{"compound": "NbCuSiSb", "space_group": "Cmcm", "method": "r2SCAN+rVV10", "density [g/cm³]": 7.14, "energy above competing phases [meV/atom]": 96, "cohesive energy [eV/atom]": 4.94, "states at Fermi level [per eV per atom]": 0.29}
{"compound": "Cu2 Li1 Nb1 S4", "space_group": "I-4, #82", "method": "DFT-r2SCAN", "density [g/cm³]": 3.79, "cohesive energy [eV/atom]": 4.33}
{"compound": "TiIr2O6", "space_group": "C2/m", "method": "DFT-r2SCAN", "density [g/cm³]": 9.31, "energy above competing phases [meV/atom]": 179, "cohesive energy [eV/atom]": 5.56, "states at Fermi level [per eV per atom]": 0.33}
{"compound": "Ag1 As1 O5 Tc1", "space_group": "C2/c, #15", "method": "DFT-r2SCAN", "density [g/cm³]": 5.93, "cohesive energy [eV/atom]": 4.51}